{"compound": "InCrS3", "system": "neutral chromium-on-indium antisite defect (Cr_In) in a sheet, supercell of 20 atoms", "method": "vdW-DF2", "remark": "doubtful", "valence band maximum below the vacuum level [eV]": 6.24}
{"compound": "Bi2SbGaTe6", "space_group": "Pm, no. 6", "system": "two-dimensional crystal, 2 monolayers", "method": "HSE", "remark": "doubtful", "valence band maximum below the vacuum level [eV]": 5.26}
{"compound": "(1 0 0) In2Al3P2As3 surface", "space_group": "C2, no. 5", "system": "film 13.6 angstroms in thickness", "method": "r2SCAN+SOC", "valence band maximum below the vacuum level [eV]": 4.86}
{"compound": "Cs2In2As2O", "space_group": "C2/m", "system": "(010) surface, 10.8 Å film", "method": "GGA-PBEsol", "valence band maximum below the vacuum level [eV]": 3.87}
{"compound": "Cs2Rb2OAt2", "space_group": "I4/mmm", "system": "(100) surface, 11.3 Å film", "method": "r²SCAN", "valence band maximum below the vacuum level [eV]": 2.91}
{"compound": "(0 1 0) KNaTl2O2 surface", "space_group": "Cm, no. 8", "system": "film 7.1 angstroms in thickness", "method": "HISS", "valence band maximum below the vacuum level [eV]": 4.41}
{"compound": "baryte (BaSO4)", "system": "(1 0 0) face, film 13.3 angstroms in thickness", "method": "r²SCAN", "valence band maximum below the vacuum level [eV]": 5.28}
{"compound": "(11-20) CsAcSSe surface", "space_group": "R3m, no. 160", "system": "film 8.9 angstroms in thickness", "method": "GGA-PBEsol", "valence band maximum below the vacuum level [eV]": 4.14}